Calculated properties

MnReB8 (P2/m), lattice parameters set to MnFeB8 values by r2SCAN meta-GGA => calculated E_g 0.00 eV
SrBi2S4 (R-3m), R-3m ordering, 20% unlike pairs by PET-OMat-S (machine-learned potential) (remark: doubtful: it includes the strain energy of another functional's geometry) => energy per atom referenced to the R-3m-ordered phase with 40% unlike pairs 184.1 meV per atom
rock-salt potassium chloride by vdW-DF2 => calculated smallest direct gap 4.863 eV [observed: band gap = 8.7 eV (rock salt, mostly low-temperature values)]
TaRuNi4 (F-43m) by GGA-PBEsol (remark: without LO-TO splitting) => top zone-centre optical mode 438 cm-1
C2H6Cl2SO (P2_1), at p = 4 GPa by DD-r2SCANH => calculated smallest direct gap 4.749 eV
AgAu2InBi2 (P-4m2) by SevenNet-0 (machine-learned potential) => G_VRH 5.29 GPa, VRH Young's modulus 15.37 GPa, C11 65.12 GPa, C12 49.18 GPa, C13 51.97 GPa, C33 60.20 GPa
Tl3TeO3F3 (R3) by SevenNet-0 (machine-learned potential) (remark: doubtful: it relaxed to a cell whose proportions differ from the given one's by over 8%) => C44 9.95 GPa, Hill-averaged Poisson ratio 0.434, longitudinal wave velocity of the polycrystalline aggregate 2.079 km/s, speed of sound (shear waves, polycrystal) 0.709 km/s, Debye temperature (elastic) 88.70 K
ordered Hf0.8Zr0.2Se2, sheet by HISS+SOC => CBM depth below vacuum 4.83 eV